RPBE run on diffusion of the Si self-interstitial along the coincidence interface of Si-terminated CoSi2(111) with Ti(0001), near-coincidence match 7:12, rotated through 10.9°, Ti layer strained in plane by -2.2% and -2.2% (remark: the same calculation in r2SCAN missed its lab check; an idealized interface; may depend on the cell's width; metastable, as the host can rebuild around the defect; the defect probably lies lower away from the interface; not relaxed in its magnetic state; the defect's lowest form includes an antisite, and might come apart; the interface was relaxed in a higher electronic state) finished: ΔE_seg (reference: same defect in bulk CoSi2, negative = segregation favored) = -1.37 eV
DFT (r2SCAN) run on diffusion of the Si self-interstitial along the coincidence interface of Si-terminated CoSi2(111) with β-Si3N4(0001), 4:1 surface unit cells, twist angle 0°, in-plane strain in Si3N4 of -1.2% and -1.2% (remark: this method missed its lab check; an idealized interface; the defect's lowest form includes an antisite, and might come apart) finished: ΔE_seg (reference: same defect in bulk CoSi2, negative = segregation favored) = -0.67 eV